Simulation summary

In2B2Al3As7 (R3m) (-2% biaxial strain in the (0001) plane) was studied in r2SCAN, where its volume equals 21.2 Å³ per atom.

Co$_{2}$PtFe$_{4}$ (I4mm) was studied in HSE06, where its density of states within about 0.2 eV of the Fermi level equals 0.291 states/eV per atom, its spin polarisation near the Fermi level equals -30.79 % and its largest spin moment on one atom equals 3.448 μB.

BiSb$_{5}$S$_{2}$Te$_{7}$ (Cm) was studied in r²SCAN+D3(BJ), where its mean electron effective mass equals 0.21 electron masses.

Within PET-OMAD-S (machine-learned potential), ZrAl$_{6}$ (C2/m) is found to have a volume of 17.3 Å³ per atom.

Within LDA+SOC, Na$_{3}$NiO$_{2}$ (P4$_{2}$/mnm) is found to have a density of states within about 0.4 eV of the Fermi level of 0.481 states/eV per atom, a largest spin moment on one atom of 0.753 μB and a largest orbital moment on one atom, in size of 0.100 μB.

Within AFQMC, Ca2Se3 (P-1) is found to have a cohesive energy of 3.964 eV/atom.

CdCu$_{2}$I$_{4}$ (I$\bar{4}$2m) was studied in HSE06, where its calculated smallest direct gap equals 2.660 eV, its shear modulus (Hill average) equals 8.94 GPa, its Young's modulus (Hill average) equals 22.75 GPa, its elastic constant C11 equals 24.49 GPa, its elastic constant C12 equals 14.31 GPa and its elastic constant C13 equals 12.48 GPa.

Cu$_{2}$NiSn (P4/mmm) was studied in PBEsol (remark: without LO-TO splitting), where its highest zone-center phonon frequency equals 226 cm⁻¹.